Calculated properties

Calculations on Ba2F2OSe2Zn2 (I4/mmm) with optB88-vdW yield a harmonic average of the effective mass of holes over crystal directions of 2.004 m_0. Calculations on Hf2Se3S (P-3m1) with rVV10 yield a harmonic average of the effective mass of holes over crystal directions of 0.485 m_0, a Voigt–Reuss–Hill shear modulus of 23.53 GPa, an isotropic Young's modulus in the Voigt–Reuss–Hill (VRH) scheme of 58.06 GPa, a C11 of 118.6 GPa, a C12 of 24.45 GPa and a C13 of 10.85 GPa. With DFT (r2SCAN), we obtain for Cd3MgS2Se2 (P3m1) a harmonic average of the effective mass of holes over crystal directions of 0.451 m_0. Calculations on cesium strontium magnesium bromide (Cs2SrMgBr6) (Fm-3m) with MS0 (remark: doubtful) yield a harmonic average of the effective mass of holes over crystal directions of 1.495 m_0. With DFT (r2SCAN), we obtain for NaAgLiRhH6 (P3m1) a harmonic average of the effective mass of holes over crystal directions of 0.792 m_0 and a highest Γ-point phonon frequency of the simulation cell of 1911 1/cm. With DFT (PBEsol), we obtain for MgZnCd2S3Se (Cm) a harmonic average of the effective mass of holes over crystal directions of 0.331 m_0, a Voigt–Reuss–Hill shear modulus of 19.82 GPa, an isotropic Young's modulus in the Voigt–Reuss–Hill (VRH) scheme of 53.65 GPa, a highest Γ-point phonon frequency of the simulation cell of 344.8 1/cm, an energy of mixing ΔE_mix (reference states: MgCd3S3Se and MgZn3S3Se, both in space group Cm) of 0.133 meV atom⁻¹ and a Voigt-Reuss-Hill Poisson ratio ν_VRH of 0.353. With r²SCAN+D3(BJ), we obtain for Cl3P (P-1) (remark: doubtful) a harmonic average of the effective mass of holes over crystal directions of 1.804 m_0. With DFT (PBEsol), we obtain for AsBiO4 (Pbcn) (remark: doubtful) a harmonic average of the effective mass of holes over crystal directions of 0.786 m_0. Calculations on Bi2ClInSe3Te (Cm) with MS-PBEl yield a harmonic average of the effective mass of holes over crystal directions of 0.407 m_0. With OFR2, we obtain for Cu2MgO2S2Sr2 (I4/mmm) (remark: doubtful) a harmonic average of the effective mass of holes over crystal directions of 0.843 m_0. With DFT (r2SCAN), we obtain for SrSbAsO6 (P312) (remark: doubtful) a harmonic average of the effective mass of holes over crystal directions of 4.452 m_0. Calculations on HSbSi (R3m) with rev-vdW-DF2 (remark: doubtful: two programs disagree under rev-vdW-DF2) yield a harmonic average of the effective mass of holes over crystal directions of 0.832 m_0. Calculations on cesium potassium palladium oxide (CsKPdO2) (C2/m) with TASK (remark: doubtful) yield a harmonic average of the effective mass of holes over crystal directions of 1.891 m_0. With DFT (r2SCAN), we obtain for magnesium cadmium zinc selenide (Mg2Cd2ZnSe5) (Imm2) a harmonic average of the effective mass of holes over crystal directions of 0.695 m_0. Calculations on Lu4N2SeTe2 (C2/m) with vdW-DF-C09 yield a harmonic average of the effective mass of holes over crystal directions of 0.306 m_0. With LDA+U, we obtain for Li2CaTiO4 (I-42m) a harmonic average of the effective mass of holes over crystal directions of 2.463 m_0, a Voigt–Reuss–Hill shear modulus of 35.70 GPa, an isotropic Young's modulus in the Voigt–Reuss–Hill (VRH) scheme of 95.66 GPa, a C11 of 248.6 GPa and a C12 of 55.82 GPa. Calculations on BrCl3Se4V4 (Cm) with r²SCAN+D3(BJ) (remark: doubtful) yield a harmonic average of the effective mass of holes over crystal directions of 1.323 m_0. With LAK, we obtain for HfAuIn intermetallic (F-43m) a harmonic average of the effective mass of holes over crystal directions of 0.522 m_0. Calculations on magnesium vanadium iodide (MgVI4) (R-3m) with LDA (VWN) yield a harmonic average of the effective mass of holes over crystal directions of 5.030 m_0 and a maximum local spin moment of 2.697 Bohr magnetons. Calculations on ordered Ca0.25Sr0.75S (P4/mmm) with rSCAN yield a harmonic average of the effective mass of holes over crystal directions of 0.552 m_0. Calculations on InAlSe2 (Cc) with DFT-LDA (remark: doubtful: it relaxed to a cell whose proportions differ from the given one's by over 8%) yield a harmonic average of the effective mass of holes over crystal directions of 0.494 m_0. With WC, we obtain for magnesite (CMgO3) (R-3c) (+1.5% biaxial strain in (0001), no Poisson relaxation) a harmonic average of the effective mass of holes over crystal directions of 3.098 m_0, an elastic strain energy of 4.192 meV atom⁻¹ and an avg. in-plane stress (+ = tension) of 4.574 GPa. With DFT (PBEsol), we obtain for ClLuO4Sb2 (P4/mmm) a harmonic average of the effective mass of holes over crystal directions of 0.742 m_0, a Voigt–Reuss–Hill shear modulus of 49.18 GPa, an isotropic Young's modulus in the Voigt–Reuss–Hill (VRH) scheme of 124.7 GPa, a C11 of 199.8 GPa and a C12 of 114.0 GPa. Calculations on TaPtIn (F-43m) with DFT-LDA yield a harmonic average of the effective mass of holes over crystal directions of 0.232 m_0.